DFT results

Na2YAcF8 (I-4m2) by r²SCAN → average net Bader charge per Na atom 0.92 e, average net Bader charge per Y atom 2.41 e, average net Bader charge per Ac atom 2.47 e, average net Bader charge per F atom -0.84 e
Er2Co3Si5 (C2/c) by r²SCAN → average net Bader charge per Er atom 1.59 e, average net Bader charge per Co atom -0.79 e, average net Bader charge per Si atom -0.16 e
Ta4MnSe8 (P63/mmc, no. 194) by r²SCAN → average net Bader charge per Mn atom 1.17 e, average net Bader charge per Ta atom 1.53 e, average net Bader charge per Se atom -0.91 e
VAuK2S4 (Fddd, no. 70) by r²SCAN+rVV10 → average net Bader charge per K atom 0.85 e, average net Bader charge per Au atom 0.02 e, average net Bader charge per V atom 1.56 e, average net Bader charge per S atom -0.82 e
IrLa2Ge3 (P6/mmm, no. 191) by r²SCAN → average net Bader charge per La atom 1.57 e, average net Bader charge per Ir atom -1.34 e, average net Bader charge per Ge atom -0.60 e
Al4Ag3Ba2Ge (P-4m2, no. 115) by r²SCAN → average net Bader charge per Ba atom 1.22 e, average net Bader charge per Ag atom -1.39 e, average net Bader charge per Al atom 0.78 e, average net Bader charge per Ge atom -1.36 e
Zr3Al (Pm-3n) by r²SCAN → average net Bader charge per Zr atom 0.47 e, average net Bader charge per Al atom -1.42 e
Sc2MnZn16 (R3m) by r²SCAN → average net Bader charge per Sc atom 1.53 e, average net Bader charge per Mn atom 0.38 e, average net Bader charge per Zn atom -0.21 e
Nb2Mo2C3 (C2/m) by r²SCAN → average net Bader charge per Nb atom 1.64 e, average net Bader charge per Mo atom 0.92 e, average net Bader charge per C atom -1.71 e
CuYSe2 (Pnma, no. 62) by r²SCAN → average net Bader charge per Y atom 1.95 e, average net Bader charge per Cu atom 0.39 e, average net Bader charge per Se atom -1.17 e
C8H9NO2 (P21/c) by r²SCAN+rVV10 → average net Bader charge per C atom 0.14 e, average net Bader charge per H atom 0.17 e, average net Bader charge per O atom -1.00 e, average net Bader charge per N atom -0.70 e
Cu2MgP2O8 (C2, no. 5) by r²SCAN+U → average net Bader charge per Cu atom 1.32 e, average net Bader charge per Mg atom 1.78 e, average net Bader charge per P atom 3.87 e, average net Bader charge per O atom -1.52 e
C18H22I2N2O7 (C2, no. 5) by r²SCAN+rVV10 → average net Bader charge per C atom 0.26 e, average net Bader charge per H atom 0.29 e, average net Bader charge per O atom -1.27 e, average net Bader charge per N atom -1.15 e, average net Bader charge per I atom 0.14 e
C23H34O3 (P1) by r²SCAN+rVV10 → average net Bader charge per C atom 0.11 e, average net Bader charge per H atom 0.03 e, average net Bader charge per O atom -1.19 e
Au2PdSr (R-3m, no. 166) by r²SCAN → average net Bader charge per Sr atom 1.41 e, average net Bader charge per Pd atom -0.33 e, average net Bader charge per Au atom -0.54 e
MnMgRbBr5 (C2/c, no. 15) by r²SCAN+U+rVV10 → average net Bader charge per Rb atom 0.86 e, average net Bader charge per Mg atom 1.72 e, average net Bader charge per Mn atom 1.32 e, average net Bader charge per Br atom -0.78 e
Zn9Ni3Sr (C2/m, no. 12) by r²SCAN → average net Bader charge per Sr atom 1.32 e, average net Bader charge per Ni atom -0.40 e, average net Bader charge per Zn atom -0.01 e
Ba2Ti6O11N2 (Cm) by r²SCAN → average net Bader charge per Ba atom 1.64 e, average net Bader charge per Ti atom 2.26 e, average net Bader charge per O atom -1.26 e, average net Bader charge per N atom -1.53 e
Sn2Rh2Sr (P4/nmm, no. 129) by r²SCAN → average net Bader charge per Sr atom 1.42 e, average net Bader charge per Rh atom -0.95 e, average net Bader charge per Sn atom 0.24 e
CaFr2I2Cl2 (I4/mmm, no. 139) by r²SCAN+rVV10 → average net Bader charge per Fr atom 0.84 e, average net Bader charge per Ca atom 1.57 e, average net Bader charge per I atom -0.79 e, average net Bader charge per Cl atom -0.84 e
La2Si3O9 (C2/m, no. 12) by r²SCAN → average net Bader charge per La atom 2.24 e, average net Bader charge per Si atom 3.31 e, average net Bader charge per O atom -1.60 e
C13H16Ru (P-1, no. 2) by r²SCAN+rVV10 → average net Bader charge per Ru atom 0.66 e, average net Bader charge per C atom -0.09 e, average net Bader charge per H atom 0.03 e
Cs3KMn2Br9 (P-3m1) by r²SCAN+U+rVV10 → average net Bader charge per Cs atom 0.87 e, average net Bader charge per K atom 0.81 e, average net Bader charge per Mn atom 1.40 e, average net Bader charge per Br atom -0.69 e
CrHf6As2 (P-62m, no. 189) by r²SCAN → average net Bader charge per Hf atom 0.91 e, average net Bader charge per Cr atom -1.68 e, average net Bader charge per As atom -1.89 e
CsCl-type OsHf by r²SCAN → average net Bader charge per Hf atom 1.71 e, average net Bader charge per Os atom -1.71 e
Cu4Sc2YGe2Si2 (Immm, no. 71) by r²SCAN → average net Bader charge per Y atom 1.64 e, average net Bader charge per Sc atom 1.57 e, average net Bader charge per Cu atom -0.31 e, average net Bader charge per Ge atom -1.18 e, average net Bader charge per Si atom -0.59 e
Zn2Cu4Y3 (C2/m, no. 12) by r²SCAN → average net Bader charge per Y atom 1.68 e, average net Bader charge per Cu atom -0.92 e, average net Bader charge per Zn atom -0.68 e
In16Fe3La4 (P4/mmm, no. 123) by r²SCAN → average net Bader charge per La atom 1.28 e, average net Bader charge per Fe atom -0.07 e, average net Bader charge per In atom -0.31 e
SrAl3Si (I4mm) by r²SCAN → average net Bader charge per Sr atom 1.34 e, average net Bader charge per Al atom 0.36 e, average net Bader charge per Si atom -2.42 e
Sc4PdPt3 (P4/mmm) by r²SCAN → average net Bader charge per Sc atom 1.66 e, average net Bader charge per Pd atom -1.31 e, average net Bader charge per Pt atom -1.78 e
In5Rh2Y4 (P2/m, no. 10) by r²SCAN → average net Bader charge per Y atom 1.58 e, average net Bader charge per Rh atom -1.59 e, average net Bader charge per In atom -0.63 e
CaLa3Rh (Pm-3m) by r²SCAN → average net Bader charge per Ca atom 0.65 e, average net Bader charge per La atom 0.47 e, average net Bader charge per Rh atom -2.06 e